Computed values

Calculations on an N atom (bonded to 2 Al at 1.89 to 1.92 Å and 2 Ga at 1.94 to 1.96 Å; 1.9 Å from the defect's centre; 1.3 Å into the Al0.25Ga0.75N from the interface at the metal face (0001) of Al0.25Ga0.75N) at an Al dangling bond (backed by three N) (charge 0; spin moment 1 μB; 0.7 Å into the Al0.25Ga0.75N from the interface at the metal face (0001) of Al0.25Ga0.75N) in a stack of slab of Al0.25Ga0.75N with Si3N4-covered polar faces with HSE06 (remark: one small model of the interface) yield an intrinsic-atomic-orbital (IAO) charge of N (ground state) of -0.97 e.
With HSE06, we obtain for an added N atom (bonded to 3 C at 1.52 Å; 1.1 Å into the 4H-SiC from the interface at the Si face (0001) of 4H-SiC) at a C dangling bond (backed by three C, a C on a Si site of the top layer) with N in place of the C (charge +1; spin moment 1 μB; 1.1 Å into the 4H-SiC from the interface at the Si face (0001) of 4H-SiC) in a stack of 4H-SiC/SiO2 heterostructure formed on the polar faces (model no. 4) (remark: one small model of the interface) an intrinsic-atomic-orbital (IAO) charge of N (ground state) of 0.04 e.
With HSE06, we obtain for an N atom (bonded to 3 Si at 1.72 to 1.93 Å; 1.9 Å from the defect's centre; 1.3 Å into the amorphous Si3N4 from the interface) at a Si dangling bond (backed by three N) (charge -1; 2.3 Å into the amorphous Si3N4 from the interface) in a stack of model 2 of the SiO2/Si3N4 interface (remark: one small model of the interface) an intrinsic-atomic-orbital (IAO) charge of N (ground state) of -1.08 e.
With HSE06, we obtain for an N atom (bonded to 4 Ga at 1.92 to 1.96 Å; 1.6 Å into the GaN from the interface at the Ga face (0001) of GaN) in a stack of HfO2 on GaN(0001) (remark: one small model of the interface) an intrinsic-atomic-orbital (IAO) charge of N (ground state) of -0.87 e.
Calculations on an N atom (bonded to 3 Si at 1.69 to 2.14 Å; 2.7 Å from the defect's centre; 3.4 Å into the amorphous Si3N4 from the interface at the Ga face (0001) of GaN) at an N vacancy (charge -1; 3.7 Å into the amorphous Si3N4 from the interface at the Ga face (0001) of GaN) in a stack of Si3N4 on the polar faces of GaN with HSE06 (remark: one small model of the interface; includes a wider rearrangement of the stack; atoms move off their sites) yield an intrinsic-atomic-orbital (IAO) charge of N (ground state) of -1.10 e.
Calculations on an N atom (bonded to 3 Si at 1.78 to 1.84 Å; 2.4 Å from the defect's centre; 2.5 Å into the amorphous Si3N4 from the interface) at an N vacancy (charge -1; 3.3 Å into the amorphous Si3N4 from the interface) in a stack of (001)Si/Si3N4 structure with HSE06 (remark: one small model of the interface) yield an intrinsic-atomic-orbital (IAO) charge of N (ground state) of -1.10 e.
With HSE06, we obtain for an added N atom (bonded to 1 H at 1.00 Å, 1 Ga at 1.88 Å, 1 Al at 1.90 Å and 1 Zn at 1.95 Å; 0.4 Å into the amorphous Al2O3 from the interface) at an O vacancy with added NH (charge 0; at the interface) in a stack of bilayer of a-Al2O3 on top of a-InGaZn4O7 (remark: one small model of the interface; includes a wider rearrangement of the stack; atoms move off their sites) an intrinsic-atomic-orbital (IAO) charge of N (ground state) of -1.06 e.
With HSE06, we obtain for an N atom (bonded to 1 Si at 1.82 Å and 3 Ga at 1.94 to 1.95 Å; 0.7 Å into the Al0.25Ga0.75N from the interface at the N face (000-1) of Al0.25Ga0.75N) in a stack of slab of Al0.25Ga0.75N with SiO2-covered polar faces (remark: one small model of the interface) an intrinsic-atomic-orbital (IAO) charge of N (ground state) of -0.93 e.